Crystal  Space group  System  Functional  Remark  Result
U₂Ni₂Sn  P4/mbm  -  PBEsol  -  density of states within about 0.2 eV of the Fermi energy 1.687 states/eV per atom; spin polarization around the Fermi energy 53.30 %; highest spin moment of any atom 0.719 μ_B
ordered Ba₀.₅Sr₀.₅  -  (10-10) film, ~11 Å thick  PBEsol  -  density of states within about 0.2 eV of the Fermi energy 1.762 states/eV per atom
Ba₂ZnIn  -  (110) film, about 14 Å thick, with yttrium in place of the outermost barium  PBEsol  doubtful  density of states within about 0.2 eV of the Fermi energy 0.649 states/eV per atom
PdAu₄Ag₃  -  (100) film, ~10 Å slab cut parallel to {110} of the tetragonal parent structure, with Cu occupying the outermost Ag sites  r2SCAN  -  density of states within about 0.2 eV of the Fermi energy 0.246 states/eV per atom
Sr₂CuO₂ClBr  I4mm  (100) facet, slab thickness = 9.8 Å  PBEsol  -  density of states within about 0.2 eV of the Fermi energy 0.319 states/eV per atom
Nb₂V₂C₃  C2/m  (001) facet, slab thickness = 5.0 Å  r2SCAN  -  density of states within about 0.2 eV of the Fermi energy 0.581 states/eV per atom
Nb₂Co₂In  P4/mbm  (100) facet, slab thickness = 7.0 Å  PBEsol  -  density of states within about 0.2 eV of the Fermi energy 0.979 states/eV per atom
Zr2NiCu  P21/m  (100) surface, 9.9 Å film  PBEsol  -  density of states within about 0.2 eV of the Fermi energy 1.034 states/eV per atom
CaPtSiGe2  I4mm  (100) surface, 4.4 Å film  r²SCAN+SOC  -  density of states within about 0.2 eV of the Fermi energy 0.633 states/eV per atom
MgY₂Sc  P4mm  (110) facet, slab thickness = 14.9 Å  HISS  -  density of states within about 0.2 eV of the Fermi energy 0.996 states/eV per atom
MgPtPd4  Cmmm  (010) surface, 11.6 Å film  r²SCAN+SOC  -  density of states within about 0.2 eV of the Fermi energy 1.067 states/eV per atom
SrPt₂Si  P6₂22  (112̄0) facet, slab thickness = 10.3 Å  HSE06  -  density of states within about 0.2 eV of the Fermi energy 0.251 states/eV per atom